Simulation summary

| Crystal | Symmetry | System | Theory | Remark | Result |
|---|---|---|---|---|---|
| LuZnPO | R-3m | -2.4% uniaxial strain along [0001] | HSE06 | - | theoretical bandgap 2.03 eV |
| trigonal Zn₃PrBi₂ | P3̄m1, no. 164 | under biaxial strain of +2.4% in the (0001) plane | PBEsol | - | theoretical bandgap 0.00 eV |
| Cs2CrClBr5 | I4mm | spins alternating (101) planes | HSE06 | - | largest local magnetic moment (spin contribution) 3.003 Bohr magnetons |
| Fe2Ru5Si | Pbam | - | PBEsol | not the ground state | net spin moment 0.43 μB/atom |
| InSe | - | sheet, +0.8% uniaxial strain along a shortest lattice vector | r²SCAN | - | ionization potential 6.20 eV |
| rhombohedral AuAg | R3̄m, no. 166 | - | r²SCAN | - | bulk elastic modulus 130 GPa |
| orthorhombic CuCoSnSe₄ | Imma, no. 74 | under biaxial strain of +3% in the (001) plane | HSE06 | - | cell volume per atom 21.6 Å3/atom |
| hexagonal MoReS₄ | P6̄m2, no. 187 | - | SCAN | - | electronic density of states near the Fermi level (within about 0.2 eV) 0.461 states/eV per atom; spin polarisation of the electronic states near the Fermi level 47.78 %; largest local magnetic moment (spin contribution) 0.633 Bohr magnetons |
| rhombohedral BaTl₂Se₂O₈ | R3̄m, no. 166 | strained +5.4% in shear between [0001] and [112̄0] | DD-r2SCANH | - | theoretical bandgap 6.82 eV |
| hexagonal Ti₇P₃ | P6₃mc, no. 186 | - | PET-OMat-S (machine-learned potential) | - | cell volume per atom 15.3 Å3/atom |
| orthorhombic Ni₂Se₃ | Cmcm, no. 63 | - | r2SCAN+rVV10 | doubtful | hole effective mass (harmonic mean over directions) 2.619 m_e |
| tetragonal CaTl₂Bi₂ | I4/mmm, no. 139 | - | HSE06 | - | cell volume per atom 33.6 Å3/atom |